Within HSE06 ΔSCF on r2SCAN geometries, an O atom (neighbours Ga at 1.88 Å (which has 3 O), In at 2.05 Å (5 O), In at 2.18 Å (6 O); 2.96 Å from the defect) at an O vacancy (charge 0; the missing O was bonded to 1 In, 1 Ga and 1 Zn; nearest metals Ga at 1.4 Å, Zn at 1.6 Å, In at 2.1 Å, Zn at 3.3 Å and Zn at 3.4 Å) in amorphous phase of In-Ga-Zn-O with 5:1:3 cation stoichiometry (remark: not checked against measurements; a learned potential made the glass) is found to have a core-level O 1s binding-energy shift (relative to its element's mean in the defect-free film) of -0.30 eV.
Within DFT (PBEsol), interstitial H at the coincidence interface of B20 CoSi(001) with O-terminated α-quartz SiO2(0001) (one solute atom per 1.54 nm², matched at 8:7 surface cells, rotated by 0°, SiO2 strained by 2.9% and 1.8%) (remark: the same calculation in r2SCAN missed its lab check; an idealized interface, with no sites tried inside the SiO2; the partner has distorted; the host has moments that may be an artifact; the interface was relaxed in a higher electronic state; the conductor would break within itself first; the fracture surfaces are metastable; the bare oxygen-rich face may have a lower form) is found to have a Rice-Wang change in the work of separation per solute atom (negative if embrittling) (solute on the CoSi fracture surface) of -0.30 eV.
Co on Ni's site near Ni on Si's site in NiSi2 (nickel disilicide) (space group Fm-3m) was studied in r2SCAN meta-GGA (remark: the real crystal may never be dilute in its defects; probably only metastable against splitting into two defects), where its distance from the Co defect atom to the nearest Ni site of the perfect lattice equals 0.16 Å.
Silicon-site gold in hafnon (hafnium silicate) (with the pure elements as reservoirs) was studied in r2SCAN with HSE06 band edges (remark: not converged with the cell's size; not checked against measurements), where its formation energy with Fermi level in mid gap equals 11.63 eV and its most stable charge with Fermi level in mid gap equals -1 e.